| formula | space group | case | theory | result |
|---|---|---|---|---|
| CsNaSnO3 | Cmcm | Sn 3d core level, reference: white tin, in space group 141 | r2SCAN meta-GGA | binding energy with respect to the top of the valence band 484.83 eV; core-level shift (CLS) -0.07 eV; initial-state CLS -2.06 eV; BE shift due to core-hole screening 1.98 eV |
| BaSr5Te6 | C2/m, No. 12 | - | r2SCAN+rVV10 | average phonon frequency of the Ba atoms 89 1/cm; average phonon frequency of the Sr atoms 104 1/cm; average phonon frequency of the Te atoms 88 1/cm |